DFT results

Task: estimate the DFT-HSE06 result for Au on Si's site in 3C-SiC (space group F-43m) (3C polytype, charge +2, spin 1/2, about C3v symmetry, nucleus: C with 3 Si at 1.88 to 1.91 Å and 1 Au at 2.09 Å, 3.45 Å from the atom with the most spin, mean of 3 alike).
Answer: isotropic HFCC for ¹³C 3.07 MHz, dipolar part of the ¹³C hyperfine interaction, (A∥ − A_iso)/2 7.66 MHz, N↑ − N↓ in the atom's Voronoi cell 0.063 electrons, atomic s spin population ρs (PAW sphere) 0.001 electrons and Np↑ − Np↓ in the atom's PAW sphere 0.032 electrons